Simulation summary

According to PBE+D3, cubic potassium hexafluorosilicate has a me* of 0.57 m₀.

At the PBE level, BiPCr2O6 (R3, no. 146) (remark: not the ground state) shows a me* of 1.81 m₀.

According to AM05, ordered Ga0.4Al0.6As (I-4m2, no. 119) has a me* of 0.07 m₀.

According to PBEsol, SiGeO4 (P1) (at 4 GPa) has a me* of 0.54 m₀.

At the PBEsol level, pyrite iron disulfide (Pa-3, no. 205) (remark: doubtful: the gap is so narrow that the bands may be inverted) shows a me* of 0.34 m₀.

According to PBEsol, spinel tin nitride has a me* of 0.10 m₀.

At the WC level, ordered GeS0.5Se0.5 (Cc, no. 9) shows a me* of 0.23 m₀.

According to r²SCAN+rVV10, SnPtS4 (P-3m1, no. 164) (biaxial ε∥ = +1%, (0001) plane) has a me* of 0.44 m₀.

According to PBEsol, scandium niobate (ScNbO4) (P-4m2, no. 115) (remark: doubtful) has a me* of 0.60 m₀.

According to r²SCAN+rVV10, GeSi2O6 (C222, no. 21) has a me* of 0.53 m₀.

At the rev-vdW-DF2 level, ordered W0.75Mo0.25Se2 (Pmm2, no. 25) (ε_biax = +3% in the (010) plane, all other strains zero) shows a me* of 0.59 m₀.

According to PBE+rVV10L, ordered Y3Sc0.5In0.5N4 (P2/m, no. 10) (biaxial ε∥ = -0.5%, (001) plane) has a me* of 0.23 m₀.

According to r2SCAN, CaLaAlO4 (I4mm, no. 107) has a me* of 0.65 m₀.

According to PBEsol, Al7N2P3As2 (Imm2) has a me* of 0.19 m₀.

According to PBE, Sr2HfSnO6 (P4/mmm, no. 123) (at 2 GPa) has a me* of 0.30 m₀.

According to r2SCAN, silica (SiO2) (Cmcm, no. 63) has a me* of 0.63 m₀. When SiO2 (amorphous) is measured, the electron mass is 0.5 m_e (film, tunnelling effective mass, thermally grown thin oxide, Fowler-Nordheim tunnelling).

At the SCAN level, InScGaAlSe6 (R3, no. 146) (remark: doubtful) shows a me* of 0.17 m₀.

At the PBE level, RbSnBr3 (Pm-3m) (-0.5% biaxial strain in the (111) plane) shows a me* of 0.13 m₀.

At the mBJ level, Sc2O2Se (I4/mmm, no. 139) (at 5 GPa) shows a me* of 8.36 m₀.

According to PBEsol, lithium arsenate (Li3AsO4) (Pmn21, no. 31) (+1.2% [001] uniaxial strain) has a me* of 0.60 m₀.

According to LDA (VWN), zinc blende silicon carbide (+1% [110] uniaxial strain) has a me* of 0.30 m₀. In the lab, unstrained SiC (cubic, F-43m) shows an electron mass of 0.345 m_e (average mass at X valley).

According to PBEsol, Cd3SeTe2 (Cm) (-1% uniaxial strain along [001]) (remark: doubtful: the differences between the cells may be largely numerical noise or rounding) has a me* of 0.05 m₀.

According to PBE, magnesium orthotitanate (Mg2TiO4) (P4122, no. 91) (biaxial ε∥ = -4.5%, (001) plane) has a me* of 2.77 m₀.

At the PBE level, Li2BiAsSnS6 (P3, no. 143) shows a me* of 0.40 m₀.